DFT results

Crystal	Space group	Case	Functional	Remark	Highest-frequency Γ mode without LO–TO splitting [cm-1]
Ga$_5$InP$_6$	P3m1	-	PET-OMat-S (machine-learned potential)	without LO-TO splitting	373
Y$_2$GeSiO$_7$	Cm	-	SevenNet-l3i5 (machine-learned potential)	without LO-TO splitting	981
LaYAl$_2$O$_6$	R32	+1.2% uniaxial strain along [11-20]	r2SCAN+D3(BJ)	without LO-TO splitting	769
AgIn	P4/mmm	+2.4% biaxial strain in the (001) plane	LDA	without LO-TO splitting	126
CuAlTi2O6	R3	+2.4% biaxial strain in the (0001) plane	r2SCAN+D3(BJ)	without LO-TO splitting	703
HfZrSn$_2$O$_8$	P-4m2	-	MACE-MPA-0 (machine-learned potential)	without LO-TO splitting	632
PdCu$_2$O$_4$	I4$_1$/a	-	PET-MAD-S 1.6 (machine-learned potential)	without LO-TO splitting	643
InBa$_2$NbO$_6$	P4/mmm	-	SevenNet-0 (machine-learned potential)	without LO-TO splitting	696